DFT results

r2SCAN+rVV10 predicts that the etch step (*N)(*O)2Si(NH2) + H2O(g) → (*N)(*O)Si(NH2)(OH) + *OH (H2O breaking the Si-O back bond) on amorphous Si$_{2}$N$_{2}$O surface with 1.7 NH$_{2}$/nm², 3.4 OH/nm² and 3.4 NH/nm² (Si site with initial bond lengths Si-O 1.63, 1.64 Å and Si-N 1.71, 1.72 Å, breaking the 1.63 Å bond, 1.18 nm² cell) (remark: this method missed its lab check on barriers; a higher saddle may lie on the way; its edge-sharing tetrahedra may be unusually reactive; one patch of a glass that a learned potential made; one site of one small amorphous model; the surface is metastable, as it has a lower form) has an activation energy from the adsorbed state of 1.53 eV, a barrier height relative to the separated reactants of 0.62 eV and a reverse barrier height of 0.41 eV.
BEEF-vdW + harmonic transition-state theory on rescaled rev-vdW-DF2 geometries and vibrations predicts that inward H diffusion at Ru(10$\bar{1}$1) (1.5 × 10¹⁴ H atoms/cm², from the preferred adsorption site to the preferred site up to 2.15 Å below the surface, tunneling not included) (remark: the same calculation in rev-vdW-DF2 missed its lab check) has a log10 of the rate coefficient in 1/s at 200 °C of -3.6, a log10 of the rate coefficient in 1/s at 300 °C of -0.7 and a log10 of the rate coefficient in 1/s at 400 °C of 1.3.
ωB97M-V/SMD//B3LYP-D4 predicts that the aqueous oxidation of the Si-H bond of Si(SiH3)3-H (a cluster model of silicon) by HOCl (3 further explicit waters, etchant at 1 mol/L, one-step oxidation) (remark: this method missed its lab check; only the oxidant's O transfer was searched, and its Cl transfer may be much faster) has a log10 of the per-bond transition state theory rate in s⁻¹ at 25 °C in 1 M etchant of -12.1 and a log_10 of the second-order transition-state theory rate constant per bond in M⁻¹ s⁻¹ (25 °C, dilute limit) of -12.1.
r²SCAN gives Mo in solid solution in AuAl$_{2}$ (purple plague) (Fm$\bar{3}$m) (chemical potentials bounded by the elemental phases or spontaneous vacancy formation, competing compounds not considered) (remark: this method missed its lab check; may not be converged with the cell's size; this route is in doubt) an equilibrium activation energy Q for diffusion via Al vacancies in the Au-rich limit, measured from its lowest-energy site of 2.18 eV and an Al-rich equilibrium activation enthalpy of diffusion via V_Al, with its most stable site as the zero of energy of 3.75 eV.
RPBE//r2SCAN+rVV10 predicts that the etch step (*O)SiF3 + H2O(g) → *OH + SiF3(OH)(g) (H2O breaking the last Si-O back bond; once the site has reacted with 1 HF) on α-quartz SiO$_{2}$(0001) slab terminated with 9.7 fluorine atoms per nm² (periodic slab with a lateral area of 1.44 nm²) (remark: r2SCAN+rVV10 missed its lab check on barriers) has an activation energy from the adsorbed state of 1.37 eV, a barrier height relative to the separated reactants of 1.38 eV and a reverse barrier from the adsorbed products of 1.60 eV.
HSE06 gives a vacant O site adjacent to La on the Al site in corundum (alumina) (charge -1, spin 1/2, about C1 symmetry, nucleus: Al with 5 O at 1.87 to 2.06 Å, 2.96 Å from the atom with the most spin) an aluminum-27 nuclear quadrupole coupling eQV_zz/h of -9.32 MHz, an EFG asymmetry parameter η of 0.16, an atomic spin population (Voronoi partitioning) of 0.009 electrons, a s-orbital spin population in the atom's PAW sphere of -0.005 electrons, a net p-electron spin within the atom's projector augmented-wave sphere of -0.003 electrons and a d contribution to the site's PAW-sphere spin magnetisation of 0.002 electrons.
rev-vdW-DF2 predicts that the surface reaction HfBr$_{4}$* + H* ⟶ HfBr$_{3}$* + HBr* on the Hf/N-terminated HfN(100) slab (remark: freeing the products takes more than this barrier; a reactant or product has no intact minimum) has a transition-state Hf–Br bond length for the bond being broken of 3.67 angstrom, a Br-H bond length in the transition state (forming bond) of 1.59 angstrom, an absolute value of the transition-state imaginary frequency, frozen slab of 166 cm⁻¹, a Bader charge on the adsorbate in the transition state (net) of -0.88 e and a zero-point vibrational energy correction to the forward reaction barrier of -0.06 eV.
RPBE//rev-vdW-DF2 gives the reaction Ti(N(CH3)2)2Cl2* → Ti(N(CH3)2)Cl2* + N(CH3)2* on Si-terminated C54-TiSi2(111) precovered with 7.3 CH3 per nm² (simulation cell of 1.36 nm² in the surface plane) (remark: the surface itself rearranges; the layer rearranges into a lower form than its reference; an adsorbed state may be short-lived; the layer has a lower arrangement that the search missed; counts from the reactant's rearranged layer; the top may be too high, as its layer is in a higher form than the reactant's; may include a further rebuilding of the surface; a lower path, on which other bonds change too, may exist; the reactant is unbound in this method, so this means little) an intrinsic activation energy of the surface step, from the adsorbed reactant of 5.80 eV.
r2SCAN on HSE06 geometries predicts that Ga on In's site next to Mo on In's site in bixbyite In2O3 (Ia-3) (charge +2, spin 1/2, on the In site with 6 O at a mean 2.19 Å and the In site with 6 O at a mean 2.19 Å, about C1 symmetry, nucleus: In with 6 O at 2.14 to 2.34 Å, 3.39 Å from the atom with the most spin) has a ¹¹⁵In nuclear quadrupole coupling constant of 177 MHz and an atomic spin population (Voronoi partitioning) of 0.003 electrons.
rev-vdW-DF2//r2SCAN+rVV10 gives the reaction O-ZnMe* + H2O → O-Zn(OH)* + CH4 (co-reactant's ligand exchange; following O-H* + ZnMe2 → O-ZnMe* + CH4; the grafted Zn is bonded to one O and one OH of the surface) on hydroxylated wurtzite ZnO(0001) surface with a bridging OH density of 5.6 nm⁻² (1.08 nm² slab cell) (remark: r2SCAN+rVV10 missed its lab check on barriers; a lower path may exist; the barrier may be largely the molecule's release from another site; the polar slab has an unscreened field) an activation energy from the adsorbed state of 1.36 eV, a transition state energy with respect to the isolated reactants of 0.28 eV and a reverse barrier from the adsorbed products of 1.12 eV.
r2SCAN with HSE06 band edges predicts that Ru on Al's site in InAl3P4 (P-43m) (an ordered alloy) (remark: a charge may not be stable) has a lowest charge state that is stable of -2 e.
LAK on r2SCAN geometries gives an O atom (bonded to 2 In and 1 Ga at 1.88 to 2.12 Å) in amorphous ternary oxide containing indium and gallium in a mole ratio of 2 to 1 (defect-free quenched configuration #4) (remark: such values missed their lab check; a learned potential made the glass) a C_Q (e²qQ/h) of ¹⁷O of 3.30 MHz.
ωB97M-V/SMD//B3LYP-D4 gives hydrolytic cleavage of the tungsten–oxygen bond of the WO$_{3}$ model compound WO$_{2}$(OH)-OWO$_{2}$OH by H$_{3}$O⁺ in aqueous acid (no additional explicit waters, 1 M etchant, hydrolysis path) (remark: this method missed its lab check; rough, as its top isn't a saddle; the metal has fewer neighbors than in many solids, so may react far more easily than its film; the metal may hold too few waters; with so few waters the barrier may be far off; ωB97M-V's barriers on metals are below measured ones; forms with a further bridge, which can be much lower, were left out) a Gibbs free energy barrier at 25 °C (largest rise from the reactants or any preceding minimum) of 32.8 kJ/mol and a log10 of the per-bond transition state theory rate in s⁻¹ at 25 °C in 1 M etchant of 7.0.
r²SCAN predicts that an O atom (bonded to 3 Ga; to 1 In and 2 Ga without the defect; 3.62 Å from the defect) at interstitial H (charge +1; as a hydroxyl; nearest metals Ga at 2.3 Å, Ga at 2.5 Å, Ga at 2.5 Å, Ga at 2.9 Å and Zn at 3.0 Å) in amorphous 2:3:1 indium-gallium-zinc oxide (remark: not checked against measurements; a learned potential made the glass; includes a lasting rearrangement of the glass; without the cell's charged background, about 0.2 eV higher per unit of positive charge; with the core hole its sign may differ) has an initial-state O 1s core-level shift (CLS) from the mean O binding energy in the defect-free film of 0.63 eV and an O 1s binding energy shift in the initial-state approximation, relative to the same atom without the defect of 0.92 eV.
HSE06 predicts that a near-interfacial O_i defect in the SiO$_{2}$-on-4H-SiC(1$\bar{1}$00) structure (depth 0.1 Å in amorphous SiO$_{2}$ measured from interface 2, bonds to 1 C and 2 Si in the +2 charge state and to 2 Si in the -2 state) (remark: one site in one model; its rebonding leaves an atom further out short of a bond; its depth differs with its charge) has a spin-only total magnetic moment of the supercell, charge state -2 of 0.00 μ_B, a shortest bond distance from the O atom, to a neighbouring Si, charge state -2 of 1.626 angstrom and an intrinsic atomic orbital (IAO) partial charge of O in charge state -2 of -0.92 e.
rev-vdW-DF2 predicts that the surface reaction SiHF_ads → SiF_ads + H_ads on single-crystal Ir(100) (remark: not checked against measurements) has an energy change of the surface reaction, each species adsorbed on its own of -1.63 eV.